Cu (Fm-3m), step along [1-10] on the (110) surface, unreconstructed, one layer high, from the vicinal (7 7 -1) surface with terraces 12.5 Å wide, for the Cu atom with 9 neighbours within 3.03 Å
functional: PBEsol
atomic shift from the bulk-truncated position perpendicular to the vicinal plane (positive toward the vacuum): -0.01 angstrom
average change from bulk in the lengths of bonds to neighboring atoms: -0.7 %
centre of the occupied d band (ε_d − E_F): -2.57 eV

Si(100)-(2×1):F with one F on each dimer atom, etch step (*Si)2GeF2 → the surface without it + GeF2(g) (GeF2 leaving; once the site has reacted with 1 F2; Ge in place of the reacting Si atom), 1.18 nm² cell
functional: RPBE//r2SCAN+rVV10
remark: r2SCAN+rVV10 missed its lab check on barriers
kinetic barrier: 1.59 eV
E_a,rev (from the adsorbed products): 0.33 eV
overall barrier height with desorption, max(E_j − E_i) for state j after state i: 1.59 eV